First-principles data

We ran PBE on Cs2KCl in #122 and found that its ρ is 1.65 g/cm³, its cohesion energy is 1.83 eV/atom and its electronic DOS g(EF) is 0.49 per eV per atom.
When ZrBr in #160 is calculated with PBE, the net magnetic moment μ is 0.12 μB per atom.
When InAlS3 in #161 is calculated with HSE06, the theoretical band gap Eg is 2.56 eV.
We ran r2SCAN on SrCdIn in P63/mmc and found that its mean atomic volume is 29.6 A^3/atom.
We ran r2SCAN on Cs2PbNiBr6 in #187 and found that its net magnetic moment μ is 0.00 μB per atom.
When Ta2Si3Te in #63 is calculated with r2SCAN+rVV10, the ρ is 8.89 g/cm³, the energy relative to competing phases is 124 meV atom⁻¹, the cohesion energy is 5.97 eV/atom and the electronic DOS g(EF) is 0.32 per eV per atom.
We ran r2SCAN on WFeC in #62 (spin-unpolarized) and found that its ρ is 13.83 g/cm³, its cohesion energy is 6.42 eV/atom and its electronic DOS g(EF) is 0.825 per eV per atom.
When CsFeO2 in #46 (double counting: following, kelvin: 600) is calculated with PBEsol+DMFT at 600 K, paramagnetic, the band gap of the paramagnetic state from DMFT is 3.8 eV, the maximum single-axis long-lived local moment of the paramagnetic phase from DMFT is 4.6 μB and the largest unscreened (instantaneous) local moment along one axis within DMFT is 4.66 μB.